Simulation summary

We ran r2SCAN meta-GGA on Zr5CN4 (C2/m) (+3% biaxial strain in the (100) plane) and found that its a-axis lattice constant is 10.73 Å, its lattice parameter b is 3.364 Å, its lattice parameter c is 8.230 Å, its mass density is 6.802 g/cm³, its ⟨d$_{NN}$⟩ is 2.295 Å and its d$_{min}$(C–first shell) is 2.276 Å.
When NaBiHf$_2$O$_6$ (P4/mmm) (at 20 GPa) is calculated with r2SCAN meta-GGA, the a-axis lattice constant is 3.924 Å, the lattice parameter c is 7.987 Å, the mass density is 9.250 g/cm³, the ⟨d$_{NN}$⟩ is 2.124 Å, the d$_{min}$(Hf–first shell) is 1.957 Å and the largest Hf–ligand distance in the first coordination shell is 2.037 Å.
We ran GGA-PBEsol on ScCu$_2$InO$_4$ (P$\bar{3}$m1) (+2% biaxial strain parallel to (0001)) and found that its a-axis lattice constant is 3.318 Å, its lattice parameter c is 11.28 Å, its mass density is 5.420 g/cm³, its ⟨d$_{NN}$⟩ is 1.897 Å, its d$_{min}$(Sc–first shell) is 2.142 Å and its largest Sc–ligand distance in the first coordination shell is 2.142 Å.
We ran r2SCAN meta-GGA on Sn$_4$GeSi$_3$ (Pmm2) (-2.4% biaxial strain parallel to (010)) and found that its a-axis lattice constant is 4.140 Å, its lattice parameter b is 4.341 Å, its lattice parameter c is 11.81 Å, its mass density is 4.941 g/cm³, its ⟨d$_{NN}$⟩ is 2.538 Å and its d$_{min}$(Sn–first shell) is 2.562 Å.
When unstrained TiSeTe (CdI2 type, P-3m1) is measured, the density is 5.79 g/cm³ (X-ray diffraction). When TiSeTe (P$\bar{6}$m2) (+3% biaxial strain parallel to (0001)) is calculated with rev-vdW-DF2, the a-axis lattice constant is 3.690 Å, the lattice parameter c is 12.87 Å, the mass density is 5.569 g/cm³, the ⟨d$_{NN}$⟩ is 2.709 Å, the d$_{min}$(Ti–first shell) is 2.638 Å and the largest Ti–ligand distance in the first coordination shell is 2.780 Å.
When ScGaO3 (P63/mmc) (-1% uniaxial strain along [0001]) is calculated with GGA-PBEsol, the a-axis lattice constant is 3.300 Å, the lattice parameter c is 11.62 Å, the mass density is 4.932 g/cm³, the ⟨d$_{NN}$⟩ is 1.965 Å, the d$_{min}$(Sc–first shell) is 2.136 Å and the largest Sc–ligand distance in the first coordination shell is 2.136 Å.
When CoPtSi2 (Pmc21) (+2.25% biaxial strain in the (001) plane) is calculated with GGA-PBEsol, the a-axis lattice constant is 3.449 Å, the lattice parameter b is 6.039 Å, the lattice parameter c is 5.191 Å, the mass density is 9.528 g/cm³, the ⟨d$_{NN}$⟩ is 2.314 Å and the d$_{min}$(Si–first shell) is 2.284 Å.
When Cs$_2$YAsSe (P$\bar{6}$m2) is calculated with GGA-PBEsol, the a-axis lattice constant is 4.728 Å, the lattice parameter c is 11.01 Å, the mass density is 3.963 g/cm³, the ⟨d$_{NN}$⟩ is 3.112 Å, the d$_{min}$(As–first shell) is 2.730 Å and the largest As–ligand distance in the first coordination shell is 2.730 Å.